{"formula": "Sr6As3P", "sg": "P2_1/c", "xc": "r2SCAN+rVV10", "formation energy [eV per atom]": -1.28}
{"formula": "CaZn2GaSi", "sg": "I-4m2", "xc": "DFT-r2SCAN", "interband ε2 (0.5 eV)": 23, "interband ε2 (0.75 eV)": 20, "interband ε2 (1 eV)": 19, "interband ε2 (1.25 eV)": 12, "interband ε2 (1.5 eV)": 12, "interband ε2 (2 eV)": 27}
{"formula": "NiSiSe3", "sg": "C2/m", "xc": "r2SCAN+rVV10", "bulk modulus [GPa]": 26}
{"formula": "ZnRhF6", "sg": "R-3", "xc": "DFT-r2SCAN", "effective density of valence states at 300 K [per cm³]": 2.2e+21, "distance to the next valence band of its spin [eV]": 0.00, "distance to the valence top of the other spin [eV]": 0.29}
{"formula": "SrCaZn2Sn2", "sg": "P-3m1", "xc": "DFT-r2SCAN", "mean Bader basin volume (Sr) [Å³]": 21.2, "mean Bader basin volume (Ca) [Å³]": 15.2, "mean Bader basin volume (Zn) [Å³]": 22.5, "mean Bader basin volume (Sn) [Å³]": 39.0}
{"formula": "Sn4Se3S", "sg": "Pmn2_1", "xc": "r2SCAN+rVV10", "nearest neighbours (Sn–S) [Å]": 2.65, "nearest neighbours (Sn–Se) [Å]": 2.81}
{"formula": "Na2Ag2HfSe4", "sg": "C2/m", "xc": "r2SCAN shifted to the HSE06 gap", "refractive index at 589 nm (perpendicular to the ab plane)": 2.80, "refractive index at 589 nm (along b)": 3.04, "refractive index at 589 nm (along a)": 3.54}
{"formula": "NbCoRhPt", "sg": "Pmmm", "xc": "DFT-r2SCAN", "field gradient Vzz (Nb) [×10²¹ V/m²]": -1.56, "field gradient's asymmetry (Nb)": 0.85, "quadrupole coupling size (Nb) [MHz]": 12.1, "highest NQR line (Nb) [MHz]": 1.89, "field gradient Vzz (Co) [×10²¹ V/m²]": 0.98, "field gradient's asymmetry (Co)": 0.47}
{"formula": "Zn3B7O13F boracite", "xc": "DFT-r2SCAN", "electron density of states mass [m_e]": 0.67, "effective density of conduction states at 300 K [per cm³]": 1.4e+19, "distance to the next conduction band [eV]": 1.11, "hole mass [m_e]": 6.9, "hole density of states mass [m_e]": 9.5, "effective density of valence states at 300 K [per cm³]": 7.4e+20}
{"formula": "SrPt2Al3", "sg": "C2/m", "xc": "DFT-r2SCAN", "mean Bader basin volume (Sr) [Å³]": 19.6, "mean Bader basin volume (Pt) [Å³]": 37.4, "mean Bader basin volume (Al) [Å³]": 8.6}
{"formula": "Mg8NiPt2", "sg": "Immm", "xc": "DFT-r2SCAN", "unscreened plasma energy of free electrons [eV]": 5.11, "least unscreened plasma energy over polarisations [eV]": 3.72, "lowest plasmon [eV]": 12.51, "plasmonic quality −ε1/ε2 at 633 nm": 0.66, "sunlight absorbed by an opaque piece [%]": 30, "daylight through a 10 nm film [%]": 28}
{"formula": "Sr24Ta8O43", "sg": "P1", "xc": "DFT-r2SCAN", "volume [Å³ per atom]": 15.9}
{"formula": "C8H15Cl3HgN2", "sg": "Cc", "xc": "r2SCAN+rVV10", "shear modulus [GPa]": 3.8, "Young's modulus [GPa]": 10.3, "Poisson ratio": 0.35, "density [g/cm³]": 2.34, "hydrostatic bulk modulus [GPa]": 10.9, "universal anisotropy index": 3.4}
{"formula": "Eu3Ge2As4", "sg": "P2_1/c", "xc": "r2SCAN+rVV10", "nearest neighbours (Ge–As) [Å]": 2.42, "nearest neighbours (Eu–As) [Å]": 3.03}
{"formula": "HfTaGe", "sg": "P4/nmm", "xc": "DFT-r2SCAN", "elastic constant (C11) [GPa]": 218, "elastic constant (C12) [GPa]": 194, "elastic constant (C13) [GPa]": 87.8, "elastic constant (C33) [GPa]": 337, "elastic constant (C44) [GPa]": 90.1, "elastic constant (C66) [GPa]": 169}
{"formula": "C10H6O4", "sg": "Fdd2", "xc": "DFT-HSE06", "calculated band gap [eV]": 2.89}
{"formula": "Ag2Zn4Al3", "sg": "C2/m", "xc": "DFT-r2SCAN", "permittivity at 633 nm (ε1)": -29, "permittivity at 633 nm (ε2)": 33}
{"formula": "Mg8PdSi2", "sg": "C2/m", "xc": "DFT-r2SCAN", "volume [Å³ per atom]": 19.5}
{"formula": "Ba4Pt3Ag", "sg": "Pmm2", "xc": "DFT-r2SCAN", "states at the Fermi level [per eV per atom]": 0.31}
{"formula": "In2GaBi", "sg": "P4/mmm", "xc": "r2SCAN+rVV10", "states at Fermi level with spin-orbit coupling [per eV per atom]": 0.52}
{"formula": "C14H16F3NO2", "sg": "P-1", "xc": "r2SCAN+rVV10", "mean Bader charge (C) [e]": 0.28, "mean Bader charge (H) [e]": 0.11, "mean Bader charge (O) [e]": -1.26, "mean Bader charge (N) [e]": -1.14, "mean Bader charge (F) [e]": -0.68}
{"formula": "K2MnI2Br2", "sg": "C2/m", "xc": "DFT-HSE06", "sizes of the largest moments within atomic spheres (Mn) [μB]": 4.50}
{"formula": "Co3Rh2", "sg": "Immm", "xc": "DFT-r2SCAN", "plasma frequency [eV]": 6.05, "rms Fermi velocity [×10⁵ m/s]": 5.01, "resistivity times mean free path [×10⁻¹⁶ Ω m²]": 8.16, "lowest plasma frequency [eV]": 5.33, "highest plasma frequency [eV]": 6.66, "resistivity times mean free path along best axis [×10⁻¹⁶ Ω m²]": 6.35}
{"formula": "BaMgAg2Au", "sg": "Imm2", "xc": "DFT-r2SCAN", "colour CIELAB (L*)": 86, "colour CIELAB (a*)": -3, "colour CIELAB (b*)": 6, "colour CIELAB (C*)": 7}